Q: What does r2SCAN with a full core hole give for an O atom (of a hydroxyl; neighbours Ga at 1.88 Å (which has 4 O), In at 2.18 Å (5 O); H at 0.988 Å; 0.99 Å from the defect) at interstitial H (charge +1; as a hydroxyl; nearest metals Ga at 2.3 Å, In at 2.8 Å, In at 2.9 Å, In at 3.2 Å and In at 3.3 Å) in reduced-density amorphous InGaZnO4 (ρ = 5.53 g cm⁻³) (1 eV broadening, energy scale calibrated to ZnO's measured peak) (remark: not checked against measurements; a learned potential made the glass)?
A: The O K-edge absorption cross section at the 1st of 4 peaks is 0.84 Mb, the σ_abs at O K-edge peak 2 of 4 is 1.19 Mb, the oxygen K-edge X-ray absorption cross section at peak 3 of 4 is 1.25 Mb and the σ_peak (O K-edge, peak 4 of 4) is 0.83 Mb.

Q: What does PBE0-D3(BJ)/SMD//B3LYP-D4 give for the aqueous-phase hydrolysis of the Si-Ge linkage by H3O⁺ in the SiH2(GeH3)-GeH3 cluster representing SiGe (3 further explicit waters, etchant at 1 mol/L, direct path with no adduct) (remark: this method missed its lab check; the change with temperature is unreliable; probably too high, as the hydronium must stay beside the bond; ωB97M-V's barriers for Ge and SiGe are far above those from measured etch rates)?
A: The decadic logarithm of the Eyring–Polanyi rate per bond in s⁻¹ at 80 °C with etchant at 1 mol dm⁻³ is -12.9 and the decadic logarithm of the Eyring–Polanyi rate per bond in s⁻¹ at 160 °C with etchant at 1 mol dm⁻³ is -10.0.

Task: estimate the HSE06 result for the point defect Cu_Zr in monoclinic zirconia (P2_1/c) (charge -2, spin 1/2, about C1 symmetry, nucleus: O with 1 Cu at 1.94 Å and 2 Zr at 2.01 to 2.11 Å, 1.94 Å from the atom with the most spin).
Answer: ¹⁷O principal hyperfine coupling constant (smallest in magnitude) -33.5 MHz, ¹⁷O principal hyperfine coupling constant (middle by magnitude) -34.0 MHz, principal component of A(¹⁷O) with the largest absolute value -67.7 MHz and core-polarization contribution to the ¹⁷O isotropic hyperfine coupling constant 8.65 MHz

Q: What does r2SCAN+rVV10 give for a TaN(001)/Pca2_1-HfO2(001)/TaN(001) capacitor under short-circuit boundary conditions (8 cation planes thick, rock-salt TaN strained to fit the film, abrupt single-domain model, polarization counted from cubic fluorite) (remark: not checked against measurements; the electrode is strained by up to 6.4%; an electrode reconstructed)?
A: The normal component of the electric field within the film (negative if directed against the polarisation) is -4.2 MV/cm.

Q: What does PBE0-D3(BJ) give for gaseous TiF4(NMe3)?
A: The Ti-L bond length (L bound through F) is 1.768 Å, the Ti-L bond length (L bound through N) is 2.322 Å, the intrinsic atomic orbital (IAO) charge of the central Ti atom is 1.76 e and the q(Ti) of the central atom from Bader analysis is 2.48 e.

Task: estimate the HSE06-D3(BJ)//r2SCAN+rVV10 result for MoO2Cl2 adsorbed on a full inhibitor layer of acetic acid (bound by AcOH + OH* → C2H3O2* + H2O; 3.4 per nm²), less one molecule per cell, on a-WO3 surface (4.1 OH nm⁻²) representing the native oxide of tungsten (1.46 nm² cell) (remark: not checked against measurements; one patch of a glass that a learned potential made).
Answer: non-dissociative adsorption energy (negative if bound) -1.01 eV

Task: estimate the RPBE ΔSCF on r2SCAN+rVV10 geometries result for a Hf atom (bonded to 4 F, and to 2 O of the surface) of intact adsorbed HfF4 on Mo(110), with half a layer of O in threefold hollows (2×1) (coverage 0.89 per nm²) (remark: not checked against measurements; less sure for a transition metal in a compound).
Answer: hafnium 4f7/2 core-electron binding energy shift (ΔCEBE) from Hf bonded to 4 F in gaseous HfF4, after addition of the work function of the surface without adsorbate -3.03 eV

Task: estimate the PBE0-D3(BJ) result for the gas-phase reaction La(iPr-fmd)3 + NH3 → La(NH2)(iPr-fmd)2 + HiPr-fmd (iPr-fmd: N,N'-diisopropylformamidinato).
Answer: magnitude of the imaginary frequency at the transition state 730 cm^-1, d(N-H) of the breaking bond in the transition state 1.421 Å, d(La-N) of the breaking bond in the transition state 3.366 Å, length of the incipient N-H bond at the first-order saddle point 1.195 Å and length of the incipient La-N bond at the first-order saddle point 2.480 Å

Task: estimate the HSE06 on r2SCAN geometries result for an O atom (bonded to 3 In at 2.03 to 2.11 Å) in In2O3 in the amorphous state (defect-free, quenched sample 4) (remark: such values missed their lab check; a learned potential made the glass).
Answer: ¹⁷O quadrupolar coupling constant C_Q 3.18 MHz

Task: estimate the PBEsol ΔSCF on r2SCAN+rVV10 geometries result for a C atom (in C6H16HfN2; bonded to 3 H and N; one of 2 alike) of the adsorbed product of the step O-H* + O-Hf(NEtMe)3* → (O)2Hf(NEtMe)2* + HNEtMe (earlier: Hf(NEtMe)4 binds at O-H and loses NEtMe as HNEtMe) on OH-terminated amorphous SiO2 (4.1 OH nm⁻²) (coverage 0.69 per nm²) (remark: its lab check passed, but had no case like this; one small patch, and a learned potential made the glass; the surface is metastable, as it has a lower form; the product may have lower forms).
Answer: C 1s binding energy (referenced to the vacuum level of the adsorbate-free surface, calibrated to one measured line) 290.89 eV

Task: estimate the r2SCAN+rVV10 result for the added Al atom (originally bonded to 5 F) carrying 1 Br (the surface has 1 F fewer) on α-AlF3(01-12) with one extra AlF3 formula unit (1.92 nm² cell).
Answer: Bader partial charge on the aluminum atom 2.58 e, Δz of the Al atom (positive outward) 0.04 Å, minimum bond length of the Al atom to the surface 1.83 Å and number of surface bonds retained by the Al atom 4

Task: estimate the r2SCAN-D4//ωB97X-D3(BJ) result for gaseous MoF3(NH2)⁻ (quartet, anion of: amidotrifluoromolybdenum) (remark: the doublet is spin-contaminated, so the true gap may differ much).
Answer: electronic energy of the S = 1/2 state relative to the S = 3/2 state 0.30 eV

Q: What does r²SCAN give for an In atom (with a share of the trapped electrons; neighbours O at 2.12, 2.15, 2.22 and 2.23 Å; nearest metal In at 3.11 Å; 2.85 Å from the defect) at interstitial H (charge -1; as a hydroxyl; nearest metals In at 2.6 Å, In at 2.7 Å, In at 2.8 Å, In at 2.9 Å and In at 2.9 Å) in amorphous In-Zn mixed oxide with a molar In-to-Zn ratio of 5:1 (remark: not checked against measurements; a learned potential made the glass; it may ionize in a larger cell; metals trap two of the electrons, and in HSE06 such forms are almost never as stable as charge +1; includes a lasting rearrangement of the glass; without the cell's charged background, about 0.2 eV higher per unit of positive charge; with the core hole its sign may differ)?
A: The initial-state In 1s core-level shift (CLS) from the mean In binding energy in the defect-free film is 0.21 eV and the In 1s binding energy shift in the initial-state approximation, relative to the same atom without the defect is 0.06 eV.

Q: What does PBEsol give for P21/c-phase Hf0.5Zr0.5O2 with 12.5% of the cation sites taken by Nb and 6.25% of the anion sites taken by N (stress-free, one quasi-random Hf14Zr14Nb4O60N4 cell) (remark: not checked against measurements)?
A: The average high-frequency dielectric constant ε∞ is 5.64.

Q: What does r2SCAN+rVV10 give for the reaction Al-O + HF → Al-F + H-O of one molecule with one Al-O bond in amorphous HfAl2O5 (at one 1.84 Å bond picked as typical, with the attacked Al bonded to 6 O, and the leaving O to 3 Al at angles of 98° and 105° to the bond) (remark: this method missed its lab check on reaction energies; a learned potential made the glass; other bonds change too; the search is unsure in glasses with a metal; the molecule splits at another bond first; the attacked bond doesn't fully break)?
A: The ΔEr with respect to the isolated gas molecule and the empty glass host (exothermic if < 0) is -0.32 eV.

Task: estimate the RPBE on rescaled rev-vdW-DF2 geometries result for Hf in place of one Ti atom 1.8 Å below the Si-terminated C54-TiSi2(111) surface (axes a < b < c) (remark: the same calculation in rev-vdW-DF2 missed its lab check on pure metals; the clean surface is partly reconstructed).
Answer: E_sub (Hf replacing Ti, solid Hf and Ti as references) -0.06 eV and ΔE_seg (this site minus the equivalent site at 4.7 Å depth) -0.40 eV